DFT results

- fcc Cu Σ3(112)[1$\bar{1}$0] symmetrical tilt grain boundary with O solute, area per solute atom of 0.63 nm²: r²SCAN (remark: not checked against measurements) free-surface segregation energy from an interstitial site in bulk Cu (negative if bound) (solute left where the cleavage finds it) -1.97 eV